[optB88-vdW//r²SCAN+rVV10] amorphous SiO2 with an OH density of 4.1 per nm², holding the product of O-H* + MoCl5 → O-MoCl4* + HCl, reaction MoCl4* + H2 → MoHCl3* + HCl, slab cell with a surface area of 1.45 nm² (remark: not checked against measurements; one patch of a glass that a learned potential made; the precursor's own reaction is doubtful; the slab has a lower form): reaction energy including product desorption, relative to the separated reactants = 1.16 eV
[RPBE//rev-vdW-DF2] elementary step cyclo[CH(CH3)CH2CH2CH2CH2]* → cyclo[C(CH3)CH2CH2CH2CH2]* + H* on the Rh(111) surface (remark: not checked against measurements): Δ_rE for separately adsorbed species = 0.64 eV
[r²SCAN+rVV10//rev-vdW-DF2] the reaction chain-C6* → CCCCC* + C* on Ru/Si-terminated CsCl-type RuSi(110), chain-C6: a chain of bare carbon atoms (remark: not checked against measurements): Δ_rE for separately adsorbed species = 0.50 eV
[r²SCAN+rVV10//rev-vdW-DF2] reaction CO* → C* + O* on Si-terminated CoSi2(111) precovered with 3.6 CO per nm², lateral cell area: 1.12 nm² (remark: not checked against measurements): Δ_rE for separately adsorbed species = 1.66 eV
[r²SCAN+rVV10//rev-vdW-DF2] the reaction RuO(hfac)* → Ru(hfac)* + O* on Ru(0001), hfac: hexafluoroacetylacetonate (remark: this method puts whole depositions too far uphill): Δ_rE for separately adsorbed species = -0.39 eV
[r²SCAN+rVV10//rev-vdW-DF2] loss of one H atom from adsorbed CH3CH2CH2 to the Mo(110) surface, leaving CH3CH2CH* and H* (remark: not checked against measurements): Δ_rE for separately adsorbed species = -0.37 eV
[rev-vdW-DF2 on r²SCAN+rVV10 geometries] glassy HfO2, reaction Hf-O + CH3OH → Hf-OCH3 + H-O of one molecule with one Hf-O bond, for one 2.4 Å bond chosen for a low-energy transition state, attacked Hf bonded to 6 O, leaving O bonded to 4 Hf at 88°, 122° and 132° to that bond (remark: the same calculation in r2SCAN+rVV10 missed its lab check on reaction energies; a learned potential made the glass; other bonds change too; the search is unsure in glasses with a metal; the attacked bond doesn't fully break): reaction energy ΔE referenced to the isolated molecule and the bare glass, negative if favorable = 0.87 eV
[rev-vdW-DF2] surface reaction CH3NHCH_ads → CH3NHC_ads + H_ads on CoAl(110), Al/Co termination (remark: not checked against measurements): Δ_rE for separately adsorbed species = -0.98 eV
[rev-vdW-DF2//r²SCAN+rVV10] TiN(111) with a full monolayer of O at the next-layer N lattice sites and 1/3 ML H bonded to O, reaction O-H* + Hf(NMe2)4 → O-Hf(NMe2)3* + HNMe2 (Hf(NMe2)4 = tetrakis(dimethylamido)hafnium) at a full inhibitor layer of trimethoxy(propyl)silane (bound by Si(nPr)(OMe)3 + H* → SiC5H13O2* + CH4O; 1.8 per nm²), less one molecule per cell,, slab cell with a surface area of 1.62 nm² (remark: not checked against measurements): final-state energy with products adsorbed, relative to reactants at infinite separation = -1.83 eV
[RPBE//r²SCAN+rVV10] otherwise clean Si(001)-2×1 in which one C atom sits in the nearest like top site that has no bond to the site, reaction H* + H* → H2(g) (recombinative desorption) at the two atoms of one dimer (Si-H and Si-H), lateral cell area of 2.36 nm² (remark: not checked against measurements): net reaction energy to the desorbed, separated products = 1.73 eV, reaction energy ΔE before by-product desorption, products adsorbed = 1.74 eV, energy cost of desorbing the gaseous product from the surface = -0.01 eV
[RPBE//rev-vdW-DF2] reaction CH3O* + NH3* → CH3OH* + NH2* on N-terminated ε-TaN(10-11) (remark: not checked against measurements): Δ_rE for separately adsorbed species = 0.49 eV
[rev-vdW-DF2] CCCHCCF* → CCCHCC* + F* on the Al-terminated θ-CuAl2(001) surface (remark: not checked against measurements): Δ_rE for separately adsorbed species = -1.38 eV